DFT results

When Ge2In2S7 (Fd-3m) is calculated with SevenNet-0 (machine-learned potential), the compression modulus is 85 GPa.
When L12 Cu3Pd (+1.5% uniaxial strain along [110]) is calculated with GGA-PBEsol, the total energy per atom referenced to zero strain is 1.288 meV/atom and the uniaxial normal stress (compression negative) is 2.329 GPa.
We ran GGA-PBEsol on Ba4Ge (I4/m) and found that its heat of formation is -0.28 eV/atom.
When AlAu2BSe4 (I-4) is calculated with vdW-DF2, the heat of formation is -0.24 eV/atom.
We ran TM on CuRu2Zr3 (P4/mmm) (remark: doubtful: it includes the strain energy of another functional's geometry) and found that its heat of formation is -0.46 eV/atom.
When Sr2MgNbO6 (C2/m) is calculated with r²SCAN, the average DOS within approximately ±0.2 eV of the Fermi level is 0.605 states/eV per atom.
When Ge2MoNb2Si4 (C2) (at 6 GPa) is calculated with rVV10, the volume per atom is 14.8 A^3/atom.
We ran AM05 on Ir3PtSi4Zr2 (P-4m2) and found that its average DOS within approximately ±0.2 eV of the Fermi level is 0.352 states/eV per atom.